Calculated properties

Within the study of a defect (r2SCAN+rVV10, against HSE06's band edges, with one trapped carrier's self-interaction removed), interstitial Na in Pb2Ti3O8 [C2/m] is found to have a defect formation energy at mid-gap under the most favorable growth conditions of 0.75 eV and a midgap interstitial formation energy E_form relative to the elemental phase of -1.03 eV.

intermetallic PrThCo4 [Pmmm] was studied in r²SCAN, where its bulk modulus equals 104 GPa.